DFT results

Compound & Symmetry & Functional & Result \\
\hline
tetragonal ZnNb$_{4}$Ta$_{3}$ & P4/mmm & r²SCAN & imaginary part of the interband dielectric function at 3 eV 16; imaginary part of the interband dielectric function at 5 eV 15 \\
TiNb2In & P4/mmm & r²SCAN & imaginary part of the interband dielectric function at 3 eV 18; imaginary part of the interband dielectric function at 5 eV 7.5 \\
Y3Pd3Al8 & Immm & r²SCAN & imaginary part of the interband dielectric function at 3 eV 17; imaginary part of the interband dielectric function at 5 eV 7.3 \\
Y3CuSe2 & C2/m & r²SCAN & imaginary part of the interband dielectric function at 3 eV 5.4; imaginary part of the interband dielectric function at 5 eV 5.7 \\
tetragonal AlTa$_{4}$P & P4/mcc & r²SCAN & imaginary part of the interband dielectric function at 3 eV 18; imaginary part of the interband dielectric function at 5 eV 11 \\
Ti2Ni2Sn & P42/mnm & r²SCAN & imaginary part of the interband dielectric function at 0.5 eV 50; imaginary part of the interband dielectric function at 0.75 eV 52; imaginary part of the interband dielectric function at 1 eV 45; imaginary part of the interband dielectric function at 1.25 eV 38; imaginary part of the interband dielectric function at 1.5 eV 38; imaginary part of the interband dielectric function at 2 eV 27 \\
tetragonal Al$_{4}$InCu$_{3}$La$_{2}$ & P-4m2 & r²SCAN & imaginary part of the interband dielectric function at 3 eV 12; imaginary part of the interband dielectric function at 5 eV 9.5 \\
MoPd6Pt2 & C2/m & r²SCAN & imaginary part of the interband dielectric function at 3 eV 15; imaginary part of the interband dielectric function at 5 eV 5.1 \\
NiIrZn & C2/m & r²SCAN & imaginary part of the interband dielectric function at 3 eV 14; imaginary part of the interband dielectric function at 5 eV 6.5 \\
AgAl2 & P3m1 & r²SCAN & imaginary part of the interband dielectric function at 0.5 eV 211; imaginary part of the interband dielectric function at 0.75 eV 119; imaginary part of the interband dielectric function at 1 eV 80; imaginary part of the interband dielectric function at 1.25 eV 50; imaginary part of the interband dielectric function at 1.5 eV 35; imaginary part of the interband dielectric function at 2 eV 23 \\
tetragonal ordered Au$_{2}$Ga$_{0.5}$Al$_{0.5}$ & P4/mmm & r²SCAN & imaginary part of the interband dielectric function at 0.5 eV 80; imaginary part of the interband dielectric function at 0.75 eV 43; imaginary part of the interband dielectric function at 1 eV 41; imaginary part of the interband dielectric function at 1.25 eV 33; imaginary part of the interband dielectric function at 1.5 eV 20; imaginary part of the interband dielectric function at 2 eV 17 \\
tetragonal Cd$_{2}$PdRhLi$_{4}$ & P-4m2 & r²SCAN & imaginary part of the interband dielectric function at 3 eV 7.0; imaginary part of the interband dielectric function at 5 eV 2.3 \\
tetragonal Pt$_{6}$CrTa & P4/mmm & r²SCAN & imaginary part of the interband dielectric function at 3 eV 26; imaginary part of the interband dielectric function at 5 eV 8.1 \\
Ca2InSi2 & P4/mbm & r²SCAN & imaginary part of the interband dielectric function at 3 eV 17; imaginary part of the interband dielectric function at 5 eV 5.7 \\
rhombohedral Ag & R-3m & r²SCAN & imaginary part of the interband dielectric function at 0.5 eV 0.76; imaginary part of the interband dielectric function at 0.75 eV 0.72; imaginary part of the interband dielectric function at 1 eV 1.1; imaginary part of the interband dielectric function at 1.25 eV 1.9; imaginary part of the interband dielectric function at 1.5 eV 2.9; imaginary part of the interband dielectric function at 2 eV 1.3 \\
orthorhombic Ir$_{3}$Rh$_{3}$V$_{2}$ & Pmmm & r²SCAN & imaginary part of the interband dielectric function at 3 eV 23; imaginary part of the interband dielectric function at 5 eV 7.7 \\